Calculated properties

Crystal; Space group; Functional; Main EELS peak energy (TDDFT) [eV]
GdPd2Al3; No. 191; time-dependent r2SCAN; 16.5
Nb3B2; No. 127; time-dependent r2SCAN; 22.8
NbRhSb; No. 216; time-dependent r2SCAN; 19.7
La5Ir2O12; No. 12; time-dependent r2SCAN; 31.2